Simulation summary

crystal	system	functional	remark	deformation energy of the surface [eV]	deformation energy of the adsorbate [eV]	interaction energy of the deformed adsorbate and surface [eV]	nonlocal dispersion term of the adsorption energy [eV]	zero-point energy change on adsorption [eV]	highest harmonic wavenumber of the adsorbate [cm-1]
BF3 adsorbed on aminated monoclinic HfO2(001), with 3.8 bridging NH2 and 3.8 bridging OH per nm²	coverage 0.95 per nm², intact	r2SCAN+rVV10	the surface is metastable, as it has a lower form	0.76	2.05	-4.52	-0.26	0.03	1177
BCl3 adsorbed on α-quartz SiO2(0001) with 9.7 F per nm²	coverage 0.70 per nm², intact	r2SCAN+rVV10	-	0.01	0.00	-0.30	-0.19	0.01	955